DFT results

Within r²SCAN, the neutral Ca self-interstitial in Ca6AgGa5 (space group Cmmm) (supercell size: 36 atoms) is found to have a DOS within ~0.4 eV of E_F of 0.468 states/eV per atom.